At the DFT-r2SCAN level, the (010) Tb2GaAlO6 surface (space group No. 14) (against: SiC) (remark: about 0.5 eV less on a face of like energy; 4f levels left out) shows an ionization energy (IE) calculated with a semilocal XC functional of 7.05 eV and an electron affinity (semilocal DFT) of 1.17 eV.

At the r²SCAN+rVV10 level, the (0001) Ti2Tc2O11 surface (space group No. 166) shows an ionization energy (IE) calculated with a semilocal XC functional of 8.00 eV and an electron affinity (semilocal DFT) of 5.68 eV.

At the r²SCAN+rVV10 level, the (010) KVN2 surface (space group No. 64) shows an ionization energy (IE) calculated with a semilocal XC functional of 3.30 eV and an electron affinity (semilocal DFT) of 1.86 eV.

At the r²SCAN+rVV10 level, the (001) surface of Ga8O11F2 (space group C2/m) (atoms: as cut) shows an ionization energy (IE) calculated with a semilocal XC functional of 9.46 eV and an electron affinity (semilocal DFT) of 6.34 eV.

According to DFT-r2SCAN, the (001) surface of Mg4CdS5 (space group I4/m) (atoms: as cut) has an ionization energy (IE) calculated with a semilocal XC functional of 4.92 eV and an electron affinity (semilocal DFT) of 2.37 eV.

At the DFT-r2SCAN level, the (100) Ba2ZnO2F2 surface (space group No. 64) shows an ionization energy (IE) calculated with a semilocal XC functional of 2.26 eV and an electron affinity (semilocal DFT) of 0.24 eV.

At the r²SCAN+rVV10 level, the (111) InBrCl2 surface (space group No. 70) shows an ionization energy (IE) calculated with a semilocal XC functional of 8.29 eV and an electron affinity (semilocal DFT) of 4.76 eV.

At the r²SCAN+rVV10 level, the (101) LiAgAl2Se4 surface (space group No. 82) (against: water) (remark: from the mean of two faces 0.5 eV apart; about 0.4 eV less on a face of like energy) shows an ionization energy (IE) calculated with a semilocal XC functional of 6.15 eV and an electron affinity (semilocal DFT) of 3.53 eV.